Formula; Symmetry; System; Method; Remark; Result
Pb3Sn2S4Se; I4mm; (100) surface, 6.2 Å film; r²SCAN; -; surface formation energy 0.42 J m-2
monoclinic antimony sulfoiodide; C2/m; Sb_i×, 36-atom cell, from the pure elements; PET-OMat-S+D3(BJ) (machine-learned potential); -; E_f 1.83 eV
tetragonal ZrScN2; P4/mmm; -; MS0; -; electronic density of states near the Fermi level (within about 0.4 eV) 0.212 states/eV per atom
Mg2LaPt2; I4/mmm; -; LDA; -; calculated bandgap energy 0.00 eV
cubic Pd2Yb; Fd-3m; -; r2SCAN-L; -; cell volume per atom 18.5 Å³ per atom
hexagonal Ru3Ta; P6_3/mmc; (0001) surface, 6.5 Å film; r2SCAN+D3(BJ)-ATM; -; E_vac − EF 4.61 eV
CuSnBiTe3; P21/m; (100) surface, 9.0 Å film; HSE06; -; electronic density of states near the Fermi level (within about 0.2 eV) 0.124 states/eV per atom
orthorhombic BiLiCs2; Cmcm; As_Bi, 1 in 8; HSE06; -; "calculated maximum gap around the Fermi energy 1.072 eV; calculated highest occupied to lowest unoccupied eigenvalue gap 1.072 eV"
clinopyroxene FeCaGe2O6; -; (001) surface, 7.8 Å film; PBEsol; -; E_vac − EF 3.51 eV
orthorhombic AlIn3As2Sb2; Amm2; Ge_In (site 2 of 2), 1 in 12; PET-OMat-S (machine-learned potential); -; ΔE_sub 0.67 eV
trigonal Sn2In3Au4Sb; P3m1; Au_In× (site 1 of 3), 30-atom cell, from the pure elements; PBEsol; -; E_f 0.50 eV
trigonal Ce2O2S; P-3m1; (11-20) surface, 3.9 Å film; PBEsol; -; "electronic density of states near the Fermi level (within about 0.2 eV) 2.731 states/eV per atom; near-EF spin polarization 97.41 %; largest local spin magnetic moment μ_spin 0.885 Bohr magnetons"
Sb3AsS6; -; sheet; HSE06; doubtful: it relaxed to a cell whose proportions differ from the given one's by over 8%; EA 4.26 eV
trigonal In3La9N2; P-3m1; -; r²SCAN; -; "unit-cell parameter a 7.278 Å; c 8.919 Å"
monoclinic Cd3MgSeTe3; Pm; -; PBEsol; -; "hole effective mass mh* harmonically averaged over directions 0.196 m_0; Voigt–Reuss–Hill shear modulus 13.83 GPa; aggregate Young's modulus Y (VRH) 37.40 GPa; highest Γ-point phonon frequency of the simulation cell 269.2 1/cm; mixing energy relative to Cd4SeTe3 and Mg4SeTe3 in the Amm2 structure 1.194 meV/atom; Poisson's ratio (Voigt–Reuss–Hill average) 0.352"
Zr6N2O; Pnnm; -; MACE-MPA-0 (machine-learned potential); -; bulk elastic modulus 164 GPa
trigonal Al2InPSb2; P3m1; (11-20) surface, 4.3 Å film; r2SCAN+SOC; -; EA 3.62 eV
alpha-aluminum; -; O_i×, 27-atom cell, from the pure elements; r2SCAN+rVV10; doubtful: it includes the strain energy of another functional's geometry; E_f -3.79 eV
Ru2Ni; Cmcm; (001) surface, 10.5 Å film; r²SCAN; -; "mean nearest-neighbour (NN) spacing 2.539 Å; z_max − z_min of the slab's atomic positions 8.415 Å; shortest interatomic distance 2.532 Å"
Ir3Zn2Ga; Cmmm; (010) surface, 12.7 Å film; OFR2; doubtful: it includes the strain energy of another functional's geometry; surface formation energy 2.08 J m-2
orthorhombic VTi2Si2Ge; Cmmm; (010) surface, 4.3 Å film; r2SCAN+rVV10; -; electronic density of states near the Fermi level (within about 0.2 eV) 0.611 states/eV per atom
tetragonal Co2TaTi; P4/mmm; Ti_Ta×, 32-atom cell, from the pure elements; PBEsol; -; E_f -0.18 eV
PdF4; Fdd2; O substituting for F (1-fold site), 3.12% O; PBEsol; -; "M_tot per cell 1 Bohr magnetons; largest local spin magnetic moment μ_spin 0.812 Bohr magnetons"
LiPoO2Br; P21/m; (010) surface, 8.2 Å film; r2SCAN+rVV10; -; surface formation energy 0.53 J m-2